DFT results

Calculations on a (112̄0)-oriented trigonal CGeSiSn surface in P3m1 (7.4 Å thick) with GGA-PBEsol yield an ionization potential (IP) of 4.60 eV.
Calculations on a 2D form of GeHSn with GGA-PBE yield an ionization potential (IP) of 4.67 eV.